Calculated properties

According to HSE, a Te vacancy in Cu2HgSiTe2S2 (C2) has a transition level above valence band (0/-1) of 0.83 eV and a transition level below conduction band (0/-1) of 0.18 eV. At the r²SCAN level, the 193Ir nuclear gamma resonance (NGR) spectrum of SrRuIrGa2 (I-4m2) shows a quadrupole splitting (Ir) of 3.04 mm/s, a field gradient Vzz (Ir) of 19.7 ×10²¹ V/m² and a field gradient's asymmetry (Ir) of 0.00.